Calculations on trigonal Zn$_{8}$S$_{5}$Se$_{2}$Te (P3m1) (ε$_{biax}$ = +0.75% in the (0001) plane) with Stillinger-Weber (force field) yield an energy relative to the unstrained structure of 1.306 meV/atom and a mean biaxial stress (tension positive) of 1.272 GPa.
With MACE-MPA-0 (machine-learned potential), we obtain for tetragonal HfTi$_{5}$Sn$_{4}$ (P4/m) (+1.5% equibiaxial strain in (001), other strain components zero) an energy relative to the unstrained structure of 6.872 meV/atom and a mean biaxial stress (tension positive) of 3.526 GPa.